Computed values

According to rVV10, TaGaOCl4 [C2] has an electron effective mass m* of 1.04 m₀. At the vdW-DF3-opt2 level, rhombohedral Li2PbGeCl6 [R3] shows an electron effective mass m* of 1.15 m₀. At the r²SCAN+SOC level, CsTlZn2Sb2 [P-3m1] shows an electron effective mass m* of 0.24 m₀. According to DFT (LDA), orthorhombic BiSbSe3 [Pmn2_1] has an electron effective mass m* of 0.31 m₀. At the rev-vdW-DF2 level, monoclinic Hf2ZrTiPt4S16 [C2/m] shows an electron effective mass m* of 0.49 m₀. According to DFT-r2SCAN, orthorhombic Sr2MgBi2 [Cmc2_1] has an electron effective mass m* of 0.09 m₀. According to SG4, a sheet of NaTaBr6 [C2/m] (2 layers) (remark: doubtful) has an electron effective mass m* of 1.50 m₀. At the vdW-DF3-opt1 level, NaLi3S4 [C222] shows an electron effective mass m* of 0.73 m₀. At the HSE12+SOC level, trigonal Ba2MgF6 [P-3m1] shows an electron effective mass m* of 0.83 m₀. According to DFT-PBEsol, orthorhombic SnHg3Se4 [Pmn2_1] has an electron effective mass m* of 0.31 m₀. According to AM05, rhombohedral Cd2SiGeO6 [R3] has an electron effective mass m* of 0.22 m₀. At the LMBJ level, tetragonal NaAgInGaTe4 [I-4] shows an electron effective mass m* of 0.17 m₀. According to DFT-r2SCAN, trigonal LaYSn2Sb2O12 [P31m] has an electron effective mass m* of 0.53 m₀. At the rVV10 level, monoclinic NiC4N2H8O4 [C2/m] (remark: doubtful) shows an electron effective mass m* of 2.13 m₀. At the EV93 level, La2Ga2Te2SeS [Pm] (remark: doubtful) shows an electron effective mass m* of 0.78 m₀. According to r²SCAN+SOC, trigonal Al4PAsSb2 [P3m1] has an electron effective mass m* of 0.23 m₀. At the DFT-r2SCAN level, monoclinic Tl4Ga4S6TeSe [Cm] shows an electron effective mass m* of 0.36 m₀. According to DFT-r2SCAN, triclinic BTeS [P-1] has an electron effective mass m* of 0.45 m₀. According to DFT-r2SCAN, tetragonal La2Sb4O8BrCl [I4/mmm] has an electron effective mass m* of 0.29 m₀. According to BEEF-vdW, monoclinic BeZnS2 [Cm] (remark: doubtful) has an electron effective mass m* of 0.43 m₀. According to DFT-HSE06, rock-salt MgSe [Fm-3m] (remark: doubtful) has an electron effective mass m* of 0.28 m₀. According to BEEF-vdW, a free-standing 2D crystal of monoclinic InGa5Te4S2 [Cm] (layer count 1) has an electron effective mass m* of 0.32 m₀. According to r²SCAN+D3(BJ)-ATM, HfZr3Pt4Ga2Bi2 [C2] has an electron effective mass m* of 0.79 m₀. According to DFT-r2SCAN, monoclinic SrLu2F8 [C2/m] has an electron effective mass m* of 0.63 m₀. According to r²SCAN+rVV10, a free-standing 2D crystal of hexagonal NiO2 [P6_3mc] (3-layer slab) has an electron effective mass m* of 0.82 m₀. According to DFT-r2SCAN, monoclinic CsNaCdO2 [C2/c] has an electron effective mass m* of 0.34 m₀. According to DFT-PBEsol, cubic LiZrRhSn [F-43m] has an electron effective mass m* of 2.80 m₀. According to DFT-HSE06, orthorhombic Li4Sr2AsPH2 [Amm2] has an electron effective mass m* of 0.75 m₀. At the HSEsol level, rhombohedral LaH2I [R-3m] shows an electron effective mass m* of 1.45 m₀. At the r²SCAN+D3(BJ) level, orthorhombic CuBSSe [I2_12_12_1] shows an electron effective mass m* of 0.42 m₀. At the DFT (LDA) level, a free-standing 2D crystal of monoclinic InSbS3 [C2/m] (2-layer slab) shows an electron effective mass m* of 0.33 m₀. At the HSEsol level, a free-standing 2D crystal of rhombohedral InAlSe3 [R3m] (layer count 1) shows an electron effective mass m* of 0.18 m₀.